Calculated properties

* WMoSSe₃ [No. 156], -1.6% uniaxial strain along [11-20]: vdW-DF-cx calculated minimum direct band gap 1.398 eV
* HfPtS₄ [No. 10], -1.5% biaxial strain in the (100) plane: r2SCAN+D3(BJ) calculated minimum direct band gap 1.158 eV